Simulation summary

Formula; Symmetry; System; Functional; Remark; Result
ordered Hf0.5Zr0.5Ge; Pmmn; (100) surface, slab thickness = 7.9 Å; optB88-vdW; -; density of electronic states g(E) within roughly 0.2 eV on either side of the Fermi level 0.525 states/eV per atom
AuCuSn; I4/mmm; (001) surface, slab thickness = 6.4 Å; LDA; doubtful; density of electronic states g(E) within roughly 0.2 eV on either side of the Fermi level 0.354 states/eV per atom
Ta3Ge2Si4; C2; (001) surface, 20.0 Å film; r²SCAN+rVV10; -; density of electronic states g(E) within roughly 0.2 eV on either side of the Fermi level 0.533 states/eV per atom
AsCu2; P4/nmm; (100) surface, slab thickness = 5.6 Å; PBEsol; -; density of electronic states g(E) within roughly 0.2 eV on either side of the Fermi level 0.510 states/eV per atom
GeSbTi; -; (100) thin film, thickness ~7 Å, Bi replacing the outermost Sb atoms; WC; -; density of electronic states g(E) within roughly 0.2 eV on either side of the Fermi level 0.790 states/eV per atom
CSi7; R3m; -; PBEsol; -; density of electronic states g(E) within roughly 0.2 eV on either side of the Fermi level 0.089 states/eV per atom
C2NbTi; R-3m; (10-10) surface, slab thickness = 4.5 Å; PBEsol; -; density of electronic states g(E) within roughly 0.2 eV on either side of the Fermi level 0.720 states/eV per atom
Co2FePt; Pmmm; (110) surface, slab thickness = 4.2 Å; PBEsol; -; "density of electronic states g(E) within roughly 0.2 eV on either side of the Fermi level 0.987 states/eV per atom; spin polarisation near the Fermi level -56.25 %; max. atomic spin moment ms 2.777 μ_B"
HfS2Se2Ti; Pm; freestanding sheet, 2L; PBE; doubtful; density of electronic states g(E) within roughly 0.2 eV on either side of the Fermi level 0.095 states/eV per atom
D022-Ga3Ti; I4/mmm; -; r2SCAN; -; "density of electronic states g(E) within roughly 0.2 eV on either side of the Fermi level 0.345 states/eV per atom; ⟨vF⟩ 5.896 10⁵ m/s"
ordered NiGe0.5Si0.5; Pmn21; (010) surface, slab thickness = 5.3 Å; PBE; -; density of electronic states g(E) within roughly 0.2 eV on either side of the Fermi level 0.639 states/eV per atom
AuBiCu; P4/nmm; (100) surface, slab thickness = 6.3 Å; PBE; -; density of electronic states g(E) within roughly 0.2 eV on either side of the Fermi level 0.559 states/eV per atom
alpha-zirconium; P63/mmc; (10-10) surface, slab thickness = 13.8 Å; RPBE; -; density of electronic states g(E) within roughly 0.2 eV on either side of the Fermi level 1.270 states/eV per atom
ZrSi2; Fddd; (110) surface, 6.6 Å film; r2SCAN; -; density of electronic states g(E) within roughly 0.2 eV on either side of the Fermi level 0.533 states/eV per atom
ZrS; P4/nmm; (001) surface, 21.4 Å film; LDA; -; density of electronic states g(E) within roughly 0.2 eV on either side of the Fermi level 0.573 states/eV per atom
hcp titanium; -; (11-20) surface, slab thickness = 7.2 Å; LDA; doubtful; density of electronic states g(E) within roughly 0.2 eV on either side of the Fermi level 1.126 states/eV per atom
NiPd5; P-3m1; (10-10) surface, slab thickness = 9.6 Å; WC; -; "density of electronic states g(E) within roughly 0.2 eV on either side of the Fermi level 1.800 states/eV per atom; spin polarisation near the Fermi level -49.03 %; max. atomic spin moment ms 0.954 μ_B"
CoHfSi; F-43m; -; r²SCAN+rVV10; -; "density of electronic states g(E) within roughly 0.2 eV on either side of the Fermi level 0.861 states/eV per atom; ⟨vF⟩ 2.352 10⁵ m/s; spin polarisation near the Fermi level -73.59 %; max. atomic spin moment ms 0.692 μ_B"
CoMn; Pm-3m; (110) surface, slab thickness = 6.0 Å; PBEsol; -; "density of electronic states g(E) within roughly 0.2 eV on either side of the Fermi level 1.204 states/eV per atom; spin polarisation near the Fermi level 25.39 %; max. atomic spin moment ms 3.190 μ_B"
GeNiPdSi; Pmn21; (100) surface, slab thickness = 3.4 Å; r2SCAN; -; density of electronic states g(E) within roughly 0.2 eV on either side of the Fermi level 0.503 states/eV per atom
face-centered cubic palladium; -; (111) surface, slab thickness = 11.2 Å; RPBE; -; density of electronic states g(E) within roughly 0.2 eV on either side of the Fermi level 2.206 states/eV per atom
TaC; -; (110) film, about 8 Å thick, with W for the outermost Ta; r2SCAN; -; density of electronic states g(E) within roughly 0.2 eV on either side of the Fermi level 0.526 states/eV per atom
Mo2PdPt3; Pmm2; -; PBE; -; density of electronic states g(E) within roughly 0.2 eV on either side of the Fermi level 0.615 states/eV per atom
niobium disulfide (NbS2); R-3m; freestanding sheet, 2L; r²SCAN+rVV10; -; density of electronic states g(E) within roughly 0.2 eV on either side of the Fermi level 0.559 states/eV per atom
Al8TaTi; P2/m; (110) surface, slab thickness = 7.6 Å; r2SCAN; -; density of electronic states g(E) within roughly 0.2 eV on either side of the Fermi level 0.513 states/eV per atom
AgCu2Sn; Cmcm; (001) surface, 11.0 Å film; r2SCAN; -; density of electronic states g(E) within roughly 0.2 eV on either side of the Fermi level 0.336 states/eV per atom
TiTaCN; R3m; (11-20) surface, 9.2 Å film; PBE; -; density of electronic states g(E) within roughly 0.2 eV on either side of the Fermi level 0.340 states/eV per atom
HfTiSe2Te2; P2/m; sheet, 2 layers; PBE; doubtful: the k-mesh, or the interpolation on it, may be too coarse; density of electronic states g(E) within roughly 0.2 eV on either side of the Fermi level 0.258 states/eV per atom
ordered Hf0.5Ti0.5Si; Pmn21; (100) surface, slab thickness = 7.4 Å; r2SCAN; -; density of electronic states g(E) within roughly 0.2 eV on either side of the Fermi level 0.522 states/eV per atom
CIn; P63/mmc; (0001) surface, slab thickness = 10.0 Å; PBEsol; -; density of electronic states g(E) within roughly 0.2 eV on either side of the Fermi level 0.476 states/eV per atom
Cu3Au-type InLa3; -; -; PBE; -; "density of electronic states g(E) within roughly 0.2 eV on either side of the Fermi level 1.407 states/eV per atom; ⟨vF⟩ 2.812 10⁵ m/s"
AlCu2Ti; P4mm; (110) surface, slab thickness = 4.1 Å; PBEsol; -; density of electronic states g(E) within roughly 0.2 eV on either side of the Fermi level 0.839 states/eV per atom